| Formula | Symmetry | Case | Method | Result |
|---|---|---|---|---|
| TiGeSi2O8 | P3m1 | external pressure of 15 GPa | DFT-LDA | V/N 17.5 A^3/atom |
| GeSb2Se4 | - | nanosheet, in-plane uniaxial ε = +1%, ⊥ shortest lattice translation | r2SCAN meta-GGA | calculated electronic band gap 0.21 eV |
| TaWCrC | P-3m1 | +1.2% uniaxial strain along [0001] | vdW-DF-cx | density of states N(E) averaged over approximately EF ± 0.2 eV 0.829 states/eV per atom |
| Li3TaSe2Te2 | F-43m | - | MACE-MPA-0 (machine-learned potential) | compression modulus 15 GPa |
| ordered CsPbCl2.5Br0.5 | Cmmm | +1.5% [010]/[100] shear strain | PW91 | calculated lowest direct bandgap 1.958 eV |
| Cs2TiCl3Br3 | R3m | external pressure of 4.5 GPa | DFT (PBEsol) | static dielectric constant κ 7.9 |
| Li2GeMoO6 | R-3 | external pressure of 6 GPa | optB88-vdW | directional harmonic mean hole mass ⟨1/mh*⟩⁻¹ 1.903 mₑ |
| VNb2N3 | P-6m2 | - | SevenNet-0 (machine-learned potential) | V/N 10.6 A^3/atom |
| PdAgSn2Al2 | P-6m2 | - | PET-OMat-S (machine-learned potential) | lowest optical phonon frequency at Γ (imaginary shown as negative) -100.2 cm-1 |
| CsCl-type YCu | - | external pressure of 3 GPa | SevenNet-0 (machine-learned potential) | V/N 20.3 A^3/atom |
| Ni3B | Pnma | external pressure of 12 GPa | SCAN | density of states N(E) averaged over approximately EF ± 0.4 eV 0.789 states/eV per atom |
| Ta2NbMoCo8 | P3m1 | -1.6% uniaxial strain along [0001] | DFT (PBE) | V/N 12.5 A^3/atom |